DFT results

Q: What does DFT (r2SCAN) give for HgPb4S5 in I4?
A: The orientationally averaged effective hole mass (harmonic average) is 0.338 m₀.

Q: What does DFT (PBEsol) give for Ti2CaO5 in C2?
A: The orientationally averaged effective hole mass (harmonic average) is 4.827 m₀.

Q: What does MS-PBEl give for InBi2TeSe3Cl in Cm?
A: The orientationally averaged effective hole mass (harmonic average) is 0.407 m₀.

Q: What does DFT (r2SCAN) give for TaAlCaSrO6 in F-43m (remark: doubtful)?
A: The orientationally averaged effective hole mass (harmonic average) is 1.151 m₀.

Task: estimate the AM05 result for AuScO2 in P6_3/mmc ((0001) in-plane biaxial strain of +0.5%).
Answer: orientationally averaged effective hole mass (harmonic average) 0.650 m₀

Q: What does DFT (r2SCAN) give for Ba4SiGeS4Se4 in Pm?
A: The orientationally averaged effective hole mass (harmonic average) is 0.859 m₀, the maximum phonon frequency at Γ (simulation cell) is 519.1 cm-1 and the E_mix (ref. Ba2SiS2Se2 and Ba2GeS2Se2, both P21/m) is 0.550 meV/atom.

Q: What does DFT (r2SCAN) give for Mg2Si2PSb2As in C2?
A: The orientationally averaged effective hole mass (harmonic average) is 0.241 m₀, the maximum phonon frequency at Γ (simulation cell) is 425.6 cm-1 and the E_mix (ref. Mg2Si2PAs3 and Mg2Si2PSb3, both C2) is 24.41 meV/atom.

Task: estimate the r2SCAN+D3(BJ)-ATM result for Be3Zn2S5 in R3m.
Answer: orientationally averaged effective hole mass (harmonic average) 0.587 m₀

Task: estimate the DFT (PBEsol) result for MgSr2P2 in Cmc2_1.
Answer: orientationally averaged effective hole mass (harmonic average) 0.561 m₀, Voigt–Reuss–Hill shear modulus 29.88 GPa, E_VRH 74.01 GPa, maximum phonon frequency at Γ (simulation cell) 327.2 cm-1, Poisson's ratio (Hill) 0.238 and longitudinal sound velocity v_l (polycrystalline) 5.118 km s⁻¹

Task: estimate the rMS-RPBEl result for CdMg3O4 in P3m1.
Answer: orientationally averaged effective hole mass (harmonic average) 1.214 m₀

Task: estimate the rev-vdW-DF2 result for Cd5S3Te2 in I-4m2.
Answer: orientationally averaged effective hole mass (harmonic average) 0.134 m₀, Voigt–Reuss–Hill shear modulus 13.37 GPa, E_VRH 36.59 GPa, second-order elastic constant C11 71.40 GPa and second-order elastic constant C12 29.46 GPa

Q: What does DFT (r2SCAN) give for SrBaGe in F-43m (remark: doubtful)?
A: The orientationally averaged effective hole mass (harmonic average) is 0.652 m₀.

Q: What does TASK give for Ga2AlBAs4 in R3m?
A: The orientationally averaged effective hole mass (harmonic average) is 0.165 m₀.

Task: estimate the DFT-LDA result for AgMgLiTe2 in I-4m2.
Answer: orientationally averaged effective hole mass (harmonic average) 0.456 m₀

Q: What does DFT (PBEsol) give for HgCd3MgS5 in R3m?
A: The orientationally averaged effective hole mass (harmonic average) is 0.276 m₀, the Voigt–Reuss–Hill shear modulus is 17.27 GPa, the E_VRH is 47.29 GPa, the second-order elastic constant C11 is 89.58 GPa and the second-order elastic constant C12 is 48.91 GPa.

Task: estimate the DFT (r2SCAN) result for CaMgSe2 in R-3m.
Answer: orientationally averaged effective hole mass (harmonic average) 0.437 m₀

Q: What does WC give for SrBaO4 in C2/m?
A: The orientationally averaged effective hole mass (harmonic average) is 3.075 m₀.

Task: estimate the DFT (r2SCAN) result for Zn4HgS4Se in R3m.
Answer: orientationally averaged effective hole mass (harmonic average) 0.375 m₀

Q: What does MGGAC give for Li3Rb5O4 in P-43m (remark: doubtful)?
A: The orientationally averaged effective hole mass (harmonic average) is 5.388 m₀.

Q: What does mTASK give for CdSrO2 in R-3m (remark: doubtful)?
A: The orientationally averaged effective hole mass (harmonic average) is 1.034 m₀.

Task: estimate the DFT (PBEsol) result for ScSbF6 in C2/m (remark: doubtful).
Answer: orientationally averaged effective hole mass (harmonic average) 0.813 m₀

Task: estimate the DFT (r2SCAN) result for ZnAg2GeTe2Se2 in P1.
Answer: orientationally averaged effective hole mass (harmonic average) 0.170 m₀

Q: What does DFT (PBEsol) give for Sn2Al4TeS in I-4 (remark: doubtful)?
A: The orientationally averaged effective hole mass (harmonic average) is 0.505 m₀.

Task: estimate the TASK result for AlIn5P3As3 in P3m1.
Answer: orientationally averaged effective hole mass (harmonic average) 0.207 m₀

Task: estimate the r2SCAN+D4 result for AgCuSiSe3 in P2_1.
Answer: orientationally averaged effective hole mass (harmonic average) 0.807 m₀ and E_mix (ref. Cu2SiSe3 and Ag2SiSe3, both Cmc21) 3.024 meV/atom

Q: What does DFT (r2SCAN) give for LaPO4 in I41/a?
A: The orientationally averaged effective hole mass (harmonic average) is 2.605 m₀.

Task: estimate the DFT (PBEsol) result for ScNa2SbS4 in P2/m (remark: doubtful).
Answer: orientationally averaged effective hole mass (harmonic average) 0.387 m₀

Q: What does AM05 give for In3Ag2LiO6 in C2/m?
A: The orientationally averaged effective hole mass (harmonic average) is 1.568 m₀.

Q: What does DFT (r2SCAN) give for RbPSSe2 in Immm (remark: doubtful)?
A: The orientationally averaged effective hole mass (harmonic average) is 0.846 m₀.

Q: What does mBEEF give for LiSnGaF6 in P312?
A: The orientationally averaged effective hole mass (harmonic average) is 1.096 m₀.

Task: estimate the DFT (r2SCAN) result for YAgK2I6 in R3.
Answer: orientationally averaged effective hole mass (harmonic average) 0.847 m₀

Q: What does DFT (PBEsol) give for Al2MgSe4 in I-4?
A: The orientationally averaged effective hole mass (harmonic average) is 1.008 m₀, the Voigt–Reuss–Hill shear modulus is 18.80 GPa, the E_VRH is 47.97 GPa, the second-order elastic constant C11 is 51.67 GPa and the second-order elastic constant C12 is 22.41 GPa.